Computed values

Q: What does r²SCAN+rVV10 give for rhombohedral ZnSiAs2 (space group R3m)?
A: The volume is 22 Å³/atom.